Computed values

| Compound | Space group | System | Functional | Lowest optical-branch frequency at the BZ center (negative for an imaginary mode) [cm^-1] |
|---|---|---|---|---|
| TaNb2VN4 | Pmm2 | at 9 GPa | DFT-r2SCAN | 188.3 |
| MoMn2AlB4 | Pmmm | - | DFT-PBEsol | 160.9 |